| compound | symmetry | system | method | remark | result |
|---|---|---|---|---|---|
| berndtite (SnS2) | P-3m1, No. 164 | +1.5% shear strain between [11-20] and [1-100] | MACE-MPA-0+D3(BJ) (machine-learned potential) | - | strain-induced change in total energy 0.727 meV per atom; shear component of the stress tensor 0.703 GPa |
| RbBa2TaO5 | Immm | +1.6% biaxial strain in the (010) plane, other dimensions held | r2SCAN | - | strain-induced change in total energy 6.653 meV per atom; mean in-plane normal stress in the tension-positive convention 3.587 GPa |
| RbSnInBr4Cl2 | C2 | -2.4% biaxial strain in the (001) plane | PET-OMat-S (machine-learned potential) | - | strain-induced change in total energy 3.543 meV per atom; mean in-plane normal stress in the tension-positive convention -0.592 GPa |
| PdNaCsH2 | I4mm, No. 107 | -0.75% biaxial strain in the (001) plane | LDA | - | strain-induced change in total energy 0.316 meV per atom; mean in-plane normal stress in the tension-positive convention -0.340 GPa |
| ordered Ga0.75Al0.25P | R3m, No. 160 | -2.4% uniaxial strain along [0001] | PET-MAD-S 1.6 (machine-learned potential) | - | strain-induced change in total energy 5.502 meV per atom; σ_uniaxial (tensile > 0) -3.695 GPa |
| La2RbCsO4 | P-6m2, No. 187 | +3% biaxial strain in the (0001) plane, other dimensions held | r2SCAN | - | strain-induced change in total energy 22.97 meV per atom; mean in-plane normal stress in the tension-positive convention 5.642 GPa |
| NbLa2AsO8 | I-4m2, No. 119 | -1% biaxial strain in the (100) plane | PBEsol | - | strain-induced change in total energy 2.727 meV per atom; mean in-plane normal stress in the tension-positive convention -2.869 GPa |
| GaBP2 | R3m, No. 160 | +0.5% biaxial strain in the (10-10) plane | PBEsol | - | strain-induced change in total energy 0.561 meV per atom; mean in-plane normal stress in the tension-positive convention 1.334 GPa |
| Zn2Cd3S4Se | R3m, No. 160 | -1.5% uniaxial strain along [11-20], other dimensions held | r2SCAN+D3(BJ)-ATM | - | strain-induced change in total energy 1.557 meV per atom; σ_uniaxial (tensile > 0) -1.444 GPa |
| RhMnTiGe | F-43m, No. 216 | +0.8% biaxial strain in the (001) plane | LAK | - | strain-induced change in total energy 1.925 meV per atom; mean in-plane normal stress in the tension-positive convention 2.975 GPa |
| wurtzite CdS | P6_3mc, No. 186 | -0.75% uniaxial strain along [1-100] | LDA | - | strain-induced change in total energy 0.209 meV per atom; σ_uniaxial (tensile > 0) -0.368 GPa |
| InN | F-43m | -4.5% biaxial strain in the (110) plane, other dimensions held | r2SCAN | - | strain-induced change in total energy 70.10 meV per atom; mean in-plane normal stress in the tension-positive convention -17.39 GPa |
| SrLi4Sb2 | R-3m, No. 166 | +4.5% shear strain between [1-100] and [0001] | PBEsol | - | strain-induced change in total energy 2.813 meV per atom; shear component of the stress tensor 0.878 GPa |
| VGa3O7 | R3m, No. 160 | +2% biaxial strain in the (11-20) plane | GFN1-xTB (tight binding) | - | strain-induced change in total energy 4.961 meV per atom; mean in-plane normal stress in the tension-positive convention 3.272 GPa |
| α-Bi2SeO5 | - | +0.8% uniaxial strain along [001] | r2SCAN+D3(BJ) | - | strain-induced change in total energy 0.282 meV per atom; σ_uniaxial (tensile > 0) 0.714 GPa |
| In2C3N6 | C2/m | -1.5% uniaxial strain along [100] | r2SCAN | - | strain-induced change in total energy 0.593 meV per atom; σ_uniaxial (tensile > 0) -1.076 GPa |
| rock-salt ScS | - | +2.4% uniaxial strain along [110] | PET-OMat-S (machine-learned potential) | - | strain-induced change in total energy 2.430 meV per atom; σ_uniaxial (tensile > 0) 1.898 GPa |
| Sc2InAlN4 | R-3m | +1.5% biaxial strain in the (0001) plane | PET-OMAD-S (machine-learned potential) | - | strain-induced change in total energy 6.760 meV per atom; mean in-plane normal stress in the tension-positive convention 6.538 GPa |
| Mg2Ga3AlO8 | R3m | -2.25% biaxial strain in the (0001) plane | r2SCAN | - | strain-induced change in total energy 13.65 meV per atom; mean in-plane normal stress in the tension-positive convention -9.969 GPa |
| In2S3 | R-3c | +1% biaxial strain in the (10-10) plane, other dimensions held | r2SCAN+D4 | - | strain-induced change in total energy 2.318 meV per atom; mean in-plane normal stress in the tension-positive convention 1.831 GPa |
| Ag2HgSiSe4 | I-42m | +2.25% shear strain between [110] and [001] | PET-MAD-S 1.6 (machine-learned potential) | - | strain-induced change in total energy 0.884 meV per atom; shear component of the stress tensor 0.436 GPa |
| Cs3KAu2AsP | Pm | +2% biaxial strain in the (001) plane, other dimensions held | r2SCAN | - | strain-induced change in total energy 3.132 meV per atom; mean in-plane normal stress in the tension-positive convention 0.684 GPa |
| CrCuO2 | Cmcm, No. 63 | +3% uniaxial strain along [100] | PET-OMat-S (machine-learned potential) | doubtful | strain-induced change in total energy 5.770 meV per atom; σ_uniaxial (tensile > 0) 5.526 GPa |
| V2SrO6 | C2/m, No. 12 | +0.8% biaxial strain in the (010) plane | CHGNet 0.3.0+D3(BJ) (machine-learned potential) | - | strain-induced change in total energy 0.480 meV per atom; mean in-plane normal stress in the tension-positive convention 0.579 GPa |
| MnPt | P4/mmm, No. 123 | +1.6% uniaxial strain along [001] | PBEsol | - | strain-induced change in total energy 1.987 meV per atom; σ_uniaxial (tensile > 0) 3.090 GPa |
| Ga2InAsSb2 | P3m1, No. 156 | -3% biaxial strain in the (10-10) plane | HISS | - | strain-induced change in total energy 20.04 meV per atom; mean in-plane normal stress in the tension-positive convention -3.887 GPa |
| YAlO3 | Imma | -2% uniaxial strain along [100] | SCAN+rVV10 | - | strain-induced change in total energy 5.156 meV per atom; σ_uniaxial (tensile > 0) -7.766 GPa |
| AlInPAs | Pmm2, No. 25 | -1.5% uniaxial strain along [001] | LDA | - | strain-induced change in total energy 1.016 meV per atom; σ_uniaxial (tensile > 0) -0.889 GPa |
| chalcopyrite CuGaSe2 | I-42d | +1.6% uniaxial strain along [100] | r2SCAN+D3(BJ)-ATM | - | strain-induced change in total energy 0.963 meV per atom; σ_uniaxial (tensile > 0) 0.908 GPa |
| GaSc2N3 | Immm, No. 71 | +2.4% biaxial strain in the (001) plane | CHGNet 0.3.0 (machine-learned potential) | - | strain-induced change in total energy 10.73 meV per atom; mean in-plane normal stress in the tension-positive convention 6.721 GPa |
| K5H4F | R-3m, No. 166 | +1.2% shear strain between [0001] and [11-20] | r2SCAN | - | strain-induced change in total energy 0.135 meV per atom; shear component of the stress tensor 0.167 GPa |
| chalcostibite CuSbS2 | - | -1% uniaxial strain along [001] | r2SCAN | - | strain-induced change in total energy 0.352 meV per atom; σ_uniaxial (tensile > 0) -0.545 GPa |